Calculated properties

HfO2: monoclinic HfO2 with 1 Ag, 1 C, 1 O and 1 H added, in charge state +2, structure 027841 by PBEsol -> energy from the start -4.69 eV
Si: silicon with 1 B added and 3 Si removed, structure 35802d by r2SCAN -> energy from the start -2.49 eV
GaN: GaN with 2 C and 1 Si added, and 1 Ga and 1 N removed, in charge state +2, structure 1a5408 by PBEsol -> energy from the start -0.72 eV
Al2O3: the α-Al2O3(0001) surface with 2 F, 2 O and 2 H added, structure 6412f1 by PBEsol -> energy from the start -0.05 eV
AlN: AlN with 2 C and 1 H added, structure 8a3ea8 by PBEsol -> energy from the start -0.41 eV